Task: estimate the HSE06 on r2SCAN geometries result for the P-4m2 phase of GaAlAs2 with cadmium substituted for 6.25% of its gallium atoms (6.8×10²⁰ dopants per cm³) (ordered alloy, neutral dopants in a periodic supercell, undoped r2SCAN lattice parameters, without SOC) (remark: this method missed its lab check).
Answer: rise of the absorption edge 0.232 eV, optical effective mass of the holes 0.494 m_e and unscreened plasma energy 1.38 eV

Q: What does r2SCAN give for B-substituted R3m InGaZnO4 (Zn-site fraction 6.25%, dopant density 7.7×10²⁰ cm⁻³) (non-SOC calculation, crystal with distinct Ga and Zn layers, ordered array of charge-neutral dopants, local symmetry C_s, undoped lattice constants from r2SCAN) (remark: the same calculation in HSE06 missed its lab check; another form is close in energy, and other methods may prefer it)?
A: The rise of the absorption edge (undoped host with as many electrons in rigid bands) is 1.005 eV, the optical effective mass (undoped host with as many electrons in rigid bands) is 0.391 m_e and the unscreened plasma energy (undoped host with as many electrons in rigid bands) is 1.64 eV.

Task: estimate the r2SCAN result for the P-4m2 phase of GaAlAs2 with zinc substituted for 6.25% of its gallium atoms (6.8×10²⁰ dopants per cm³) (ordered alloy, neutral dopants in a periodic supercell, undoped r2SCAN lattice parameters, without SOC) (remark: the same calculation in HSE06 missed its lab check).
Answer: rise of the absorption edge 0.267 eV, optical effective mass of the holes 0.493 m_e and unscreened plasma energy 1.38 eV

Q: What does HSE06 on r2SCAN geometries give for rutile GeO2 (P42/mnm) with H on 3.12% of the O sites (2.2×10²¹ cm⁻³) (periodic array of neutral dopants, at the undoped r2SCAN lattice, no spin-orbit coupling) (remark: this method missed its lab check; dopant states pin the Fermi level, so the carrier count is an estimate)?
A: The rise of the absorption edge (undoped host with as many electrons in rigid bands) is 1.148 eV, the optical effective mass (undoped host with as many electrons in rigid bands) is 0.413 m_e and the unscreened plasma energy (undoped host with as many electrons in rigid bands) is 1.71 eV.

Task: estimate the r2SCAN result for Zn2SnO4 (P4122), with 12.5% of Sn replaced by Sb (1.5 × 10^21 cm^-3) (periodic dopants in charge state q = 0, undoped lattice parameters from r2SCAN, w/o SOC) (remark: the same calculation in HSE06 missed its lab check).
Answer: rise of the absorption edge (undoped host with as many electrons in rigid bands) 1.375 eV, optical effective mass (undoped host with as many electrons in rigid bands) 0.471 m_e and unscreened plasma energy (undoped host with as many electrons in rigid bands) 2.13 eV

Task: estimate the r2SCAN result for GaAlAs2 (P-4m2) with Zn on 3.12% of the Ga sites (3.4×10²⁰ cm⁻³) (ordered alloy, periodic array of neutral dopants, at the undoped r2SCAN lattice, no spin-orbit coupling) (remark: the same calculation in HSE06 missed its lab check).
Answer: rise of the absorption edge (undoped host with as many holes in rigid bands) 0.169 eV, optical effective mass (undoped host with as many holes in rigid bands) 0.467 m_e and unscreened plasma energy (undoped host with as many holes in rigid bands) 1.00 eV

Q: What does TASK on r2SCAN geometries give for diamond-cubic Ge (Fd-3m) with 3.12% of its atoms replaced by Mg (1.4×10²¹ cm⁻³) (neutral dopants arranged periodically, fixed undoped r2SCAN cell, without spin-orbit interaction, E_c evaluated at L) (remark: the same calculation in HSE06 missed its lab check)?
A: The rise of the absorption edge (undoped host with as many holes in jellium) is 1.373 eV, the optical effective mass (undoped host with as many holes in jellium) is 0.345 m_e and the unscreened plasma energy (undoped host with as many holes in jellium) is 3.31 eV.

Task: estimate the TASK on r2SCAN+rVV10 geometries result for γ-InSe (R3m) with Zn on 6.25% of the In sites (1.1×10²¹ cm⁻³) (bulk layered crystal, periodic array of neutral dopants, site beside 3 Se and 1 In (in its layer's lower half, along z), at the undoped r2SCAN+rVV10 lattice, site symmetry 3m, no spin-orbit coupling) (remark: the same calculation in HSE06 missed its lab check; another form is close in energy, and other methods may prefer it).
Answer: rise of the absorption edge 0.600 eV

Q: What does LAK on r2SCAN geometries give for In-doped MgZnO2 (Pmc2₁) with 3.12% of the Mg sites replaced by In (6.6×10²⁰ cm⁻³) (ordered alloy, neutral dopants in a periodic supercell, undoped r2SCAN lattice parameters, without SOC) (remark: the same calculation in HSE06 missed its lab check)?
A: The rise of the absorption edge (undoped host with as many electrons in rigid bands) is 0.746 eV, the optical effective mass (undoped host with as many electrons in rigid bands) is 0.441 m_e and the unscreened plasma energy (undoped host with as many electrons in rigid bands) is 1.44 eV.

Q: What does LAK on r2SCAN geometries give for InSb (F-43m) with Se on 3.12% of the Sb sites (4.5×10²⁰ cm⁻³) (periodic array of neutral dopants, at the undoped r2SCAN+rVV10 lattice, no spin-orbit coupling) (remark: the same calculation in HSE06 missed its lab check; the sampled k-points may miss some valleys)?
A: The rise of the absorption edge (undoped host with as many electrons in jellium) is 0.930 eV, the optical effective mass (undoped host with as many electrons in jellium) is 0.185 m_e and the unscreened plasma energy (undoped host with as many electrons in jellium) is 1.83 eV.

Task: estimate the HSE06 on r2SCAN geometries result for ZnSe (F-43m) with I on 3.12% of the Se sites (6.9×10²⁰ cm⁻³) (periodic array of neutral dopants, at the undoped r2SCAN lattice, no spin-orbit coupling) (remark: this method missed its lab check).
Answer: rise of the absorption edge (undoped host with as many electrons in rigid bands) 1.325 eV, optical effective mass (undoped host with as many electrons in rigid bands) 0.370 m_e and unscreened plasma energy (undoped host with as many electrons in rigid bands) 1.60 eV

Q: What does LAK on r2SCAN geometries give for F-43m ZnTe with [Na_Zn] = 1.1×10²¹ cm⁻³ (6.25% of Zn sites) (periodically arranged neutral impurities, cell dimensions from r2SCAN+rVV10 for the undoped crystal, no spin-orbit interaction) (remark: the same calculation in HSE06 missed its lab check)?
A: The rise of the absorption edge (undoped host with as many holes in rigid bands) is 0.454 eV, the optical effective mass (undoped host with as many holes in rigid bands) is 0.548 m_e and the unscreened plasma energy (undoped host with as many holes in rigid bands) is 1.67 eV.

Task: estimate the HSE06 on r2SCAN+rVV10 geometries result for γ-polytype InSe (R3m) where Br occupies 3.12% of the Se sites, dopant density 5.3 × 10²⁰ cm⁻³ (bulk layered host, neutral dopant superlattice, site next to 3 In on the +z side of its layer, pristine r2SCAN+rVV10 lattice constants, dopant site symmetry 3m, without spin-orbit coupling) (remark: this method missed its lab check; another form is close in energy, and other methods may prefer it).
Answer: rise of the absorption edge (undoped host with as many electrons in rigid bands) 0.915 eV, optical effective mass (undoped host with as many electrons in rigid bands) 0.330 m_e and unscreened plasma energy (undoped host with as many electrons in rigid bands) 1.49 eV

Task: estimate the LAK on r2SCAN geometries result for P-substituted beta-Ga2O3 (C2/m, Ga-site fraction 1.67%, dopant concentration 6.3×10²⁰ cm⁻³) (ordered neutral dopants, site CN = 4 (O neighbors), undoped-host lattice (r2SCAN), site sym. m, w/o SOC) (remark: the same calculation in HSE06 missed its lab check).
Answer: rise of the absorption edge (undoped host with as many electrons in rigid bands) 1.204 eV, optical effective mass (undoped host with as many electrons in rigid bands) 0.457 m_e and unscreened plasma energy (undoped host with as many electrons in rigid bands) 1.96 eV

Task: estimate the r2SCAN result for F-43m GaSb with [Mg_Ga] = 1.1×10²¹ cm⁻³ (6.25% of Ga sites) (periodically arranged neutral impurities, cell dimensions from r2SCAN+rVV10 for the undoped crystal, no spin-orbit interaction) (remark: the same calculation in HSE06 missed its lab check).
Answer: rise of the absorption edge 0.753 eV, optical effective mass of the holes 0.370 m_e and unscreened plasma energy 2.02 eV

Task: estimate the LAK on r2SCAN geometries result for GaAlAs2 (P-4m2) with Cd on 3.12% of the Al sites (3.4×10²⁰ cm⁻³) (ordered alloy, periodic array of neutral dopants, at the undoped r2SCAN lattice, no spin-orbit coupling) (remark: the same calculation in HSE06 missed its lab check).
Answer: rise of the absorption edge (undoped host with as many holes in rigid bands) 0.153 eV, optical effective mass (undoped host with as many holes in rigid bands) 0.483 m_e and unscreened plasma energy (undoped host with as many holes in rigid bands) 0.988 eV